DFT results

* CsCNO (Pnma): PBE+D3(BJ) (remark: doubtful: it includes the strain energy of another functional's geometry) energy of formation -1.0 eV per atom
* Sn2SeTe3, atomically thin sheet: PW91 (remark: doubtful: it includes the strain energy of another functional's geometry) energy of formation -0.1 eV per atom
* CdZnO2 (P3m1): GGA-PBE energy of formation -1.2 eV per atom
* La3RuAl2O9 (P4/mmm): GGA-PBE energy of formation -2.8 eV per atom
* MgB (P63/mmc): r²SCAN energy of formation 0.2 eV per atom
* α-CTa2 (P-3m1): LDA (remark: doubtful: it includes the strain energy of another functional's geometry) energy of formation -0.6 eV per atom [experimental value: formation enthalpy = -210 kJ/mol (298.15 K)]
* lithium manganese phosphate (LiMnPO4) (I-4): GGA-PBE energy of formation -2.1 eV per atom
* LuMn2BSi (Cmcm): GGA-PBE energy of formation -0.4 eV per atom
* BiSbSe2Te (R3m): PET-OMAD-S+D3(BJ) (machine-learned potential) energy of formation -0.2 eV per atom
* TiRhCoAl (Pmmm): LDA (remark: doubtful: it includes the strain energy of another functional's geometry) energy of formation -0.8 eV per atom
* Cr3RuCN3 (P3m1): SevenNet-l3i5 (machine-learned potential) energy of formation -0.2 eV per atom
* BaPbSn2O6 (P4/mmm): r²SCAN energy of formation -2.0 eV per atom
* In2GaAl2As5 (R3m): r²SCAN energy of formation -0.5 eV per atom
* HfMoN2 (P4/mmm): GGA-PBEsol (remark: doubtful: it includes the strain energy of another functional's geometry) energy of formation -1.1 eV per atom
* cadmium diphosphide (CdP2) (Pna21): PBE+D3(BJ) (remark: doubtful: it includes the strain energy of another functional's geometry) energy of formation -0.1 eV per atom
* Re2N (P63/mmc): rVV10 (remark: doubtful: it includes the strain energy of another functional's geometry) energy of formation 0.0 eV per atom [experimental value: Re2N (phase not stated): formation enthalpy = 1 kcal/mol, or 0.0145 eV/atom (298 K)]
* double perovskite Ba2CoMoO6: RPBE energy of formation -2.0 eV per atom
* YGe2SbS5, atomically thin sheet: SCAN (remark: doubtful: it includes the strain energy of another functional's geometry) energy of formation -0.8 eV per atom
* Cd3HgSe3Te (P3m1): PBEsol+D3(BJ) energy of formation -0.4 eV per atom
* Ba3ZrTi2O9 (Cmm2): r²SCAN energy of formation -3.5 eV per atom
* Mo2Sn2S7Se (P3m1): MACE-MPA-0 (machine-learned potential) (remark: doubtful: it includes the strain energy of another functional's geometry) energy of formation -0.3 eV per atom
* MgCuZnO3 (P3m1): GGA-PBE (remark: doubtful: it includes the strain energy of another functional's geometry) energy of formation -1.5 eV per atom
* RuNi2Al (Fm-3m): LDA energy of formation -0.2 eV per atom
* NbV3O8 (Cm), spin-polarized, FM: GGA-PBE (remark: doubtful: it includes the strain energy of another functional's geometry) energy of formation -2.4 eV per atom
* GeSi3O8 (Imm2): GGA-PBE energy of formation -2.3 eV per atom
* AgCdO2 (R-3m): GGA-PBEsol energy of formation -0.5 eV per atom
* lanthanum niobate (LaNbO4) (P-4m2): revPBE (remark: doubtful: it includes the strain energy of another functional's geometry) energy of formation -2.6 eV per atom
* Zn4SnSiO8 (F-43m): GGA-PBEsol energy of formation -1.7 eV per atom
* Nb6WC2N5 (P3m1): AM05 (remark: doubtful: it includes the strain energy of another functional's geometry) energy of formation -0.9 eV per atom
* Ag4PdNiSn2 (Pm): SevenNet-0 (machine-learned potential) energy of formation -0.1 eV per atom
* Pt2LaZn (P4/mmm): r²SCAN energy of formation -0.8 eV per atom
* IrNiGeSi (Pmn21): revTPSS (remark: doubtful: it includes the strain energy of another functional's geometry) energy of formation -0.5 eV per atom